DFT results

With rev-vdW-DF2, we obtain for Al(CH3)Cl2* splitting into AlCl2* and CH3* on the (110) facet of D0₂₃-ZrAl3, Al-terminated a d_TS(Al-C), breaking bond of 2.47 angstrom, a ν‡ (magnitude of the imaginary frequency, fixed slab) of 65 1/cm, a q_Bader(ads) at the TS of -1.28 e and a zero-point energy correction to the forward activation energy of -0.01 eV.